amorphous SiO2 after drying, with 1.4 free OH/nm² and exposed, strained Si centers, surface O atom (bonded to 3 Si; 3.7 Å below the adsorbate-free surface's top heavy atom) beside reacted SiPh(OMe)3 (split into C8H11O2Si (on O) and CH3O (on Si)), surface coverage 0.69 nm⁻²; HSE06 ΔSCF on r²SCAN+rVV10 geometries (remark: its lab check passed, but had no case like this; one small patch, and a learned potential made the glass; the surface is metastable, as it has a lower form; other products may be lower); core-level O 1s binding energy (from the vacuum level of the adsorbate-free surface, calibrated to one measured line) 539.06 eV; core-level O 1s binding-energy shift (relative to the substrate's own line) 0.90 eV